Calculated properties

interstitial O near the a-ZrO2/a-Al2O3 interface, 2.6 Å from interface 2 in a-Al2O3, coordinated by 2 Al and 1 O in the +2 charge state and by 3 Al in the -2 charge state by HISS (remark: one site in one model; the same calculation in HSE06 missed its lab check) → effective correlation energy U (negative for negative-U behavior), charge state +1 -0.76 eV
Ge monovacancy near the interface between GeO2 and Ge(001), 0.9 Å into the Ge from interface 1, at a site bonded to 2 Ge + 2 O by r²SCAN (remark: one site in one model; includes a wider rearrangement of the stack; the carrier is trapped on other atoms nearby; not converged with the cell's size; the same calculation in HSE06 missed its lab check) → effective correlation energy U (negative for negative-U behavior), charge state -2 0.52 eV
interstitial H near the SiO2/Si0.75Ge0.25(110) interface, with the Si0.75Ge0.25 strained to Si, distance to interface 1 = 0.4 Å, in a-SiO2, CN(Si) = 1 at q = +1, CN(Si) = 1 at q = -1 by HSE (remark: one site in one model; its rebonding leaves an atom further out short of a bond; this method missed its lab check) → effective correlation energy U (negative for negative-U behavior), charge state 0 -1.05 eV
substitutional Zn on an Hf site near the amorphous HfO2/amorphous InGaZnO4 interface, site in the amorphous HfO2 film, 5.5 Å off interface 2, CN = 7 (O) by HISS (remark: one site in one model; involves a charge at which the stack's own anions bond to each other; the same calculation in HSE06 missed its lab check) → effective correlation energy U (negative for negative-U behavior), charge state -1 -1.24 eV
nitrogen vacancy near the interface of (0001)-oriented GaN with HfO2, 3.5 Å inside GaN from its N-polar (000-1) interface with HfO2 (interface 2), bonded to 4 Ga by HSE (remark: one site in one model; this method missed its lab check) → effective correlation energy U (negative for negative-U behavior), charge state +2 -0.14 eV, effective correlation energy U (negative for negative-U behavior), charge state +1 2.55 eV, effective correlation energy U (negative for negative-U behavior), charge state 0 -0.23 eV
O on C's site near the interface of SiO2 on the polar faces of 4H-SiC, 0.1 Å into the amorphous SiO2 from interface 2, the C face, (000-1), of 4H-SiC against SiO2, at a site bonded to 4 Si by r²SCAN (remark: one site in one model; the same calculation in HSE06 missed its lab check) → effective correlation energy U (negative for negative-U behavior), charge state +1 0.20 eV
regular Si atom (as a self-trapping site) near the interface of SiO2 on Si3N4, site in the amorphous Si3N4 film, 5.4 Å off interface 1, CN = 4 (N) by TASK (remark: one site in one model; the carrier is trapped on other atoms nearby; not converged with the cell's size; the same calculation in HSE06 missed its lab check) → effective correlation energy U (negative for negative-U behavior), charge state -1 0.85 eV
O interstitial in 5:1:6 (In:Ga:Zn) amorphous In-Ga-Zn oxide, site that relaxes to a peroxide ion in charge state 0, with one O bonded to two Zn at 1.97 and 1.99 Å and the second O to two In at 2.15 and 2.24 Å by DD-PBE0 (remark: a learned potential made the glass; not checked against measurements, and a related check on crystals missed; a single hole may be bound too weakly; one site in one model; includes a lasting rearrangement of the glass; a lower form of another sort isn't counted) → effective electron–electron correlation energy U -1.45 eV
V_Ga near the interface of SiO2 on the polar faces of GaN, GaN side of interface 2, the N-face (000-1) of GaN facing SiO2, 3.9 Å in, 4 N neighbours by r²SCAN (remark: one site in one model; the same calculation in HSE06 missed its lab check) → effective correlation energy U (negative for negative-U behavior), charge state -1 0.41 eV
a Ga vacancy near the interface of pseudomorphic Al0.5Ga0.5N on GaN(0001), 1.0 Å into the GaN from interface 1, the Ga face, (0001), of GaN against Al0.5Ga0.5N, at a site bonded to 4 N by TASK (remark: one site in one model; a broken-symmetry spin state; the same calculation in HSE06 missed its lab check) → effective correlation energy U (negative for negative-U behavior), charge state 0 0.85 eV
interface-adjacent O vacancy for o-HfO2(100) on a-Al2O3, interface 2, 5.8 Å deep in orthorhombic HfO2, Hf coordination 3 by HISS (remark: one site in one model; the same calculation in HSE06 missed its lab check) → effective correlation energy U (negative for negative-U behavior), charge state +1 0.51 eV, effective correlation energy U (negative for negative-U behavior), charge state 0 1.41 eV, effective correlation energy U (negative for negative-U behavior), charge state -1 -0.08 eV
Ga vacancy near the Al2O3/As-terminated In0.5Ga0.5As(001) interface, depth 8.4 Å in In0.5Ga0.5As from interface 2, the lower (001) In0.5Ga0.5As face, As-terminated, in contact with Al2O3, bonded to 4 As by HSE (remark: one site in one model; the defect moves or rebonds away from this site; not converged with the cell's size; this method missed its lab check) → effective correlation energy U (negative for negative-U behavior), charge state 0 -0.35 eV
interstitial O2 molecule in amorphous In-Ga-Zn oxide (In:Ga:Zn = 1:3:2), next to a void, where at charge 0 it settles as molecular O2 in the triplet state, both O atoms lacking bonds to metal cations by HSE (remark: a learned potential made the glass; not checked against measurements, and a related check on crystals missed; one site in one model) → effective electron–electron correlation energy U 0.32 eV
one N atom replacing one O atom in amorphous Ga-Zn oxide (Ga:Zn atomic ratio 2:1), on a threefold-coordinated O site with Ga (1.80, 1.84 Å) and Zn (2.13 Å) neighbors in the pristine host by DD-PBE0 (remark: a learned potential made the glass; not checked against measurements, and a related check on crystals missed; a single hole may be bound too weakly; one site in one model; includes a lasting rearrangement of the glass) → effective electron–electron correlation energy U 0.14 eV
H interstitial near where Al2SiO5 meets the (0001) face of GaN, 2.4 Å into the GaN from interface 2, the N face, (000-1), of GaN against Al2SiO5, bonded to 1 Ga + 1 N at charge +1, bonded to 2 Ga at charge -1 by HISS (remark: one site in one model; the same calculation in HSE06 missed its lab check) → effective correlation energy U (negative for negative-U behavior), charge state 0 -3.08 eV
an O vacancy near the interface of amorphous SiO2 on β-Ga2O3(010), 0.4 Å into the amorphous SiO2 from interface 1, at a site bonded to 2 Ga + 1 Si by HISS (remark: one site in one model; not converged with the cell's size; the same calculation in HSE06 missed its lab check) → effective correlation energy U (negative for negative-U behavior), charge state +1 -1.38 eV
interstitial Ge near the interface of HfO2/SiO2 on Si0.75Ge0.25(001) strained to Si, 0.9 Å into the Si0.75Ge0.25 from interface 4, the lower (001) face of Si0.75Ge0.25 against SiO2, bonded to 3 O at charge +2, bonded to 2 Si at charge -1 by HSE (remark: one site in one model; this method missed its lab check) → effective correlation energy U (negative for negative-U behavior), charge state 0 1.88 eV
interstitial O near the a-Al2O3/a-InGa3Zn2O8 interface, 4.4 Å past interface 1 into the amorphous InGa3Zn2O8, for q = +2 bound to 1 In + 2 O, for q = -2 bound to 1 Ga + 1 In + 1 Zn by HSE (remark: one site in one model; the defect moves or rebonds away from this site; its depth differs with its charge; this method missed its lab check) → effective correlation energy U (negative for negative-U behavior), charge state 0 0.84 eV, effective correlation energy U (negative for negative-U behavior), charge state -1 -0.82 eV
O interstitial near where Al2O3 meets the (0001) face of Al0.25Ga0.75N, 5.4 Å into the Al0.25Ga0.75N from interface 2, the N face, (000-1), of Al0.25Ga0.75N against Al2O3, bonded to 2 Al + 2 Ga at charge +2, bonded to 2 Al + 1 N at charge 0 by TASK (remark: one site in one model; includes a wider rearrangement of the stack; the defect moves or rebonds away from this site; the same calculation in HSE06 missed its lab check) → effective correlation energy U (negative for negative-U behavior), charge state +1 -0.20 eV
oxygen interstitial (O_i) in amorphous In-Zn oxide with In:Zn = 5:1, site hosting a peroxo group at defect charge 0, one O having In neighbors at 2.26 and 2.33 Å, its partner Zn at 2.06 Å and In at 2.29 and 2.36 Å by HSE (remark: a learned potential made the glass; not checked against measurements, and a related check on crystals missed; a single hole may be bound too weakly; one site in one model; includes a lasting rearrangement of the glass; a lower form of another sort isn't counted) → effective electron–electron correlation energy U -0.90 eV
interstitial H near the SiO2/Si(111) interface, distance to interface 1 = 0.1 Å, in a-SiO2, CN(Si) = 2 at q = +1, CN(Si) = 1 at q = -1 by r²SCAN (remark: one site in one model; its rebonding leaves an atom further out short of a bond; the same calculation in HSE06 missed its lab check) → effective correlation energy U (negative for negative-U behavior), charge state 0 -0.11 eV
a Si vacancy near the interface of Hf0.5Zr0.5O2/SiO2 on Si(001), 1.7 Å into the Si from interface 1, the upper (001) face of Si against SiO2, at a site bonded to 4 Si by HISS (remark: one site in one model; a nearby site is lower; a lower state of another sort isn't counted; includes a wider rearrangement of the stack; not converged with the cell's size; the same calculation in HSE06 missed its lab check) → effective correlation energy U (negative for negative-U behavior), charge state -1 0.00 eV
O vacancy near the interface of an amorphous Al2O3 layer on a WSe2 monolayer, site in the amorphous Al2O3 film, 2.1 Å off interface 2, CN = 3 (Al) by HSE06+D3(BJ) (remark: one site in one model; not converged with the cell's size; a lower structure may be missing; this method missed its lab check) → effective correlation energy U (negative for negative-U behavior), charge state +1 -1.03 eV
interstitial O near the interface of orthorhombic HfO2(100) on amorphous SiO2, 1.2 Å into the amorphous SiO2 from interface 1, bonded to 2 O at charge +2, bonded to 1 Hf + 1 Si at charge -2 by TASK (remark: one site in one model; not converged with the cell's size; the same calculation in HSE06 missed its lab check) → effective correlation energy U (negative for negative-U behavior), charge state -1 0.36 eV